DFT results

Q: What does DFT-PBEsol give for a V(O)^{0} center (site 6 of 6) in monoclinic tungsten trioxide (P2_1/c) (32-atom supercell, W-rich conditions) (remark: doubtful: the cell isn't fully relaxed)?
A: The E_f is 1.42 eV.